Simulation summary

According to DFT-r2SCAN, Ni3AuGe6 in R-3m has a λ at the reflectance dip of 580 nm and a reflectance at the dip of 58 %.
According to DFT-r2SCAN, RuZn7 in Fm-3m has a λ at the reflectance dip of 730 nm and a reflectance at the dip of 50 %.
According to DFT-r2SCAN, MgAg2In2 in Pmmn has a λ at the reflectance dip of 630 nm and a reflectance at the dip of 65 %.
According to r2SCAN+rVV10, SrY5Te6 in C2/m has a λ at the reflectance dip of 500 nm and a reflectance at the dip of 9 %.
According to r2SCAN+rVV10, ZnInSb2 in I-42d has a λ at the reflectance dip of 650 nm and a reflectance at the dip of 14 %.
At the DFT-r2SCAN level, Mg4MnNb3N8 in R-3m shows a λ at the reflectance dip of 540 nm and a reflectance at the dip of 19 %.
According to DFT-r2SCAN, Sr2Ir4GaSi3 in P-4m2 has a λ at the reflectance dip of 520 nm and a reflectance at the dip of 48 %.
According to DFT-r2SCAN, BaRhIn in Pnma has a λ at the reflectance dip of 420 nm and a reflectance at the dip of 52 %.
According to DFT-r2SCAN, Li2Cd5O5 in C2/m has a λ at the reflectance dip of 650 nm and a reflectance at the dip of 19 %.
According to DFT-r2SCAN, CaAg2Sn2 in I4/mmm has a λ at the reflectance dip of 700 nm and a reflectance at the dip of 40 %.
At the r2SCAN+rVV10 level, CaAlC in R-3m shows a λ at the reflectance dip of 500 nm and a reflectance at the dip of 20 %.
At the r2SCAN+rVV10 level, SnBi in Fmmm shows a λ at the reflectance dip of 520 nm and a reflectance at the dip of 71 %.